First-principles data

When rutile GeO2 (P42/mnm) doped with Ce on 6.25% of the Ge sites (2.2×10²¹ cm⁻³) (neutral dopant superlattice, lattice fixed at the undoped r2SCAN value, D2h site, without SOC) is calculated with r2SCAN meta-GGA (remark: not checked against measurements; another form is close in energy, and other methods may prefer it), the mean energy of the Ce f level in the conduction band (above the valence band edge) is 3.23 eV, the bottom of the Ce f level in the conduction band (above the valence band edge) is 2.94 eV, the top of the Ce f level in the conduction band (above the valence band edge) is 3.73 eV, the filling of the Ce f level in the conduction band is 0.0 % and the share on Ce of the Ce f level in the conduction band is 92 %.
We ran r2SCAN meta-GGA on Zn2SnO4 (P4122) with Ce on 25% of the Sn sites (3.1×10²¹ cm⁻³) (periodic array of neutral dopants, at the undoped r2SCAN lattice, no spin-orbit coupling) (remark: not checked against measurements) and found that its mean energy of the Ce f level in the conduction band (above the valence band edge) is 2.73 eV, its bottom of the Ce f level in the conduction band (above the valence band edge) is 2.29 eV, its top of the Ce f level in the conduction band (above the valence band edge) is 3.36 eV, its filling of the Ce f level in the conduction band is 0.0 % and its share on Ce of the Ce f level in the conduction band is 94 %.